Sr2Rh5Zn5 [No. 47], neutral Rh monovacancy (next to 3 Rh and 5 Zn), 24-atom supercell, referenced to the pure elements by SOGGA (remark: doubtful: it includes the strain energy of another functional's geometry) => defect formation energy 1.37 eV
SrNiAl2 [No. 63] by r2SCAN+rVV10 => mean atomic volume 20.6 A^3/atom